Ga6AgLa in #123, neutral missing lanthanum atom, 32-atom cell, from the pure elements; r2SCAN; E_f: 3.83 eV
Cu4Hf3Sn4 in I-42m, neutral Hf vacancy (site 2 of 2), 33-atom cell; r2SCAN; mean outward NN displacement Δr around the defect: -0.077 Å; maximum atomic displacement in the host lattice: 0.105 Å
Al3Pt4Ca2Si in #115, neutral missing calcium atom, 30-atom cell; r2SCAN; D(E) averaged from about 0.4 eV below to about 0.4 eV above E_F: 0.440 states/eV per atom
Hf2Ti2BiSb in I4mm, In substituting for Sb, 1 in 5; r2SCAN+D3(BJ)-ATM+SOC (remark: doubtful: it includes the strain energy of another functional's geometry); substitutional energy: 1.23 eV
YScAsTe in Cm; r2SCAN; D(E) averaged from about 0.4 eV below to about 0.4 eV above E_F: 0.431 states/eV per atom; enthalpy of mixing ΔH_mix from the R-3m end members Sc2AsTe and Y2AsTe: 16.01 meV per atom
Y2CaSe4 in #10, selenium-site bismuth (4-fold site), 1 in 16; GW (G0W0@r2SCAN) (remark: doubtful); calculated largest eigenvalue gap in the neighborhood of the Fermi level: 0.976 eV; calculated energy gap between occupied and unoccupied states: 0.976 eV
Mg6ZnIn2 in P-62m, neutral In vacancy, 27-atom cell, from the pure elements; TM (remark: doubtful: it includes the strain energy of another functional's geometry); E_f: 1.26 eV
Ga2Ir2Ta2Zr in #166, (10-11) face, 11.1 Å film; HSE06; calculated electronic band gap: 0.00 eV
RhAsP in #1, neutral antisite rhodium on the phosphorus sublattice (site 2 of 2), 36-atom cell; r2SCAN; mean outward NN displacement Δr around the defect: 0.065 Å; maximum atomic displacement in the host lattice: 0.103 Å
Ti2In5 in P4/mbm, Tl substituting for In (site 1 of 2), 1 in 20; LDA (remark: doubtful: it includes the strain energy of another functional's geometry); substitutional energy: 0.47 eV
AlMoTaTi in #99, tantalum-site hafnium, 1 in 8; PET-OMAD-S (machine-learned potential); substitutional energy: 0.02 eV
CuCo7 in #44; PBEsol; longitudinal sound speed in the polycrystalline material: 6.272 km/s; polycrystalline shear wave velocity: 3.317 km/s; Debye temperature derived from elastic moduli: 504.2 K
AgSnBi in F-43m; HSE06; D(E) averaged from about 0.4 eV below to about 0.4 eV above E_F: 0.312 states/eV per atom
NiAgCu4 in P-3m1, (11-20) surface, 7.8 Å film; HSE06 (remark: doubtful: it includes the strain energy of another functional's geometry); surface energy γ: 1.18 J/m2
AlAgCo2 in #187; PET-OMat-S (machine-learned potential); V/N: 13.4 Å³/atom
Mn2Fe3Al4 in P-3m1, (10-10) surface, 3.5 Å film; HISS; workfunction: 4.04 eV
VTi2ZrN4 in #22, neutral missing vanadium atom, 32-atom cell; vdW-DF; D(E) averaged from about 0.4 eV below to about 0.4 eV above E_F: 0.423 states/eV per atom; spin polarization near the Fermi level: -1.67 %; net μ_spin per cell: 1.082 μB; largest single-site spin moment (m_max): 1.577 μB
Mo2VTaS6Se2 in #6; r2SCAN+D3(BJ); average distance between Ta and its 6 nearest neighbours: 2.441 Å; average distance between V and its 6 nearest neighbours: 2.394 Å
Ag3Zr3S8 in #166; LDA; D(E) averaged from about 0.4 eV below to about 0.4 eV above E_F: 0.288 states/eV per atom
ferrosoferric oxide in #38, iron-site bismuth (site 1 of 2), 1 in 18; r2SCAN; D(E) averaged from about 0.4 eV below to about 0.4 eV above E_F: 0.238 states/eV per atom; spin polarization near the Fermi level: -10.05 %; net μ_spin per cell: 5.001 μB; largest single-site spin moment (m_max): 3.904 μB
MoIr2Co in I4/mmm, neutral H interstitial, 32-atom cell, from the pure elements; LDA (remark: doubtful: it includes the strain energy of another functional's geometry); E_f: -0.35 eV
MgIr4 in I4/m, (110) surface, 17.2 Å film; HSEsol; calculated electronic band gap: 0.00 eV
Y4N2S2Se in #12, (010) face, 7.6 Å film; HSE06; mean nearest-neighbour distance: 2.325 Å; distance between the top and bottom atomic planes of the slab: 6.408 Å; shortest interatomic distance: 2.092 Å
NpLi3O4 in #69, lithium-site silver (site 1 of 3), 1 in 12; PBEsol; net μ_spin per cell: 8 μB; largest single-site spin moment (m_max): 1.740 μB
Fe2Ge, (10-10)-oriented film, about 11 Å thick, with Ni for the outermost Fe; r2SCAN; net magnetic moment μ: 1.35 μB per atom
NbTi2B4 in #71, niobium-site zirconium, 1 in 5; r2SCAN; substitutional energy: -0.02 eV
ordered Ge0.5Si0.5O2 in #109, neutral interstitial hydrogen, 48-atom cell, from the pure elements; r2SCAN+rVV10 (remark: doubtful: the cell isn't fully relaxed); E_f: 3.65 eV
AlPt6Sc in #123, neutral interstitial boron, 32-atom cell; PBEsol; D(E) averaged from about 0.4 eV below to about 0.4 eV above E_F: 0.474 states/eV per atom
IrCo2 in P-3m1; PBEsol (remark: not the ground state); D(E) averaged from about 0.4 eV below to about 0.4 eV above E_F: 1.162 states/eV per atom; spin polarization near the Fermi level: -17.98 %; largest single-site spin moment (m_max): 1.710 μB
MoTiSeTe3 in #2, neutral missing selenium atom, 24-atom cell; rVV10 (remark: doubtful: the average over energy may be far from the value at the Fermi level itself, and can even change the other way); D(E) averaged from about 0.4 eV below to about 0.4 eV above E_F: 0.595 states/eV per atom
SnAl2Se in #122; PBEsol; effective mass of electrons: 0.08 m0
Ca2Rh2Sb in C2/c, (100) surface, 14.4 Å film; HSE06; D(E) averaged from about 0.2 eV below to about 0.2 eV above E_F: 0.271 states/eV per atom